DFT results

LAK ΔSCF on r²SCAN geometries predicts that an O atom (neighbours Ga at 1.83 Å (which has 4 O), Ga at 1.92 Å (3 O), In at 2.18 Å (6 O); 3.03 Å from the defect) at an O vacancy holding one H (charge -1; as H on metal; the missing O was bonded to 2 Ga and 1 Zn; nearest metals Ga at 1.6 Å, Zn at 1.6 Å, Ga at 1.9 Å, Zn at 3.6 Å and Ga at 3.8 Å) in a-InGaZnO4 (remark: not checked against measurements; a learned potential made the glass; metals trap two of the electrons, and in HSE06 such forms are almost never as stable as charge +1; includes a lasting rearrangement of the glass; without the cell's charged background, about 0.2 eV higher per unit of positive charge) has a ΔE_B(O 1s) with respect to the pristine-film O average of -0.12 eV. HSE06 ΔSCF on r²SCAN+rVV10 geometries gives an O atom (in a molecule with no bond to the surface; bonded to C and Si; one of 3 alike) of intact adsorbed Si(nPr)(OMe)3 on amorphous SiO2 with 4.1 Si-CH3 groups/nm² (surface coverage 0.69 nm⁻²) (remark: not checked against measurements; one small patch, and a learned potential made the glass) a core-level O 1s binding-energy shift (relative to O bonded to C and Si in gaseous Si(nPr)(OMe)3) of -0.61 eV.